DFT results

Mn2 O5 P1 (space group C2/c) was studied in r2SCAN+U, where its crystal density equals 4.03 g cm⁻³. Br1 F4 Rb2 Y1 (space group P4/mmm) was studied in r2SCAN+rVV10, where its crystal density equals 4.35 g cm⁻³, its ΔE vs. competing phases equals 28 meV per atom and its atomization energy per atom equals 4.89 eV/atom. Th2IrTe (space group P63/mmc) was studied in PBE, where its crystal density equals 11.00 g cm⁻³, its ΔE vs. competing phases equals -91 meV per atom, its atomization energy per atom equals 6.72 eV/atom and its total DOS at the Fermi energy equals 0.82 per eV per atom. Hf5 Mo1 Si4 (space group P4/m) was studied in r2SCAN, where its crystal density equals 10.60 g cm⁻³, its ΔE vs. competing phases equals 7 meV per atom, its atomization energy per atom equals 6.43 eV/atom and its total DOS at the Fermi energy equals 0.37 per eV per atom. Within r2SCAN, Ba5PdZn2 (space group Fmmm) is found to have a crystal density of 4.87 g cm⁻³ and an atomization energy per atom of 2.38 eV/atom. Au2 Ho1 Pt4 Tl1 (space group I4/mmm) was studied in vdW-DF3-opt2, where its crystal density equals 18.30 g cm⁻³, its ΔE vs. competing phases equals 84 meV per atom and its total DOS at the Fermi energy equals 0.11 per eV per atom. Within r2SCAN, EuCuO2 (space group R-3m) is found to have a crystal density of 6.28 g cm⁻³, a ΔE vs. competing phases of -5 meV per atom, an atomization energy per atom of 5.11 eV/atom and a total DOS at the Fermi energy of 0.29 per eV per atom. W2Pt6In2P (space group P4/mmm) (no spin) was studied in r2SCAN, where its crystal density equals 16.81 g cm⁻³, its atomization energy per atom equals 5.32 eV/atom and its total DOS at the Fermi energy equals 0.711 per eV per atom.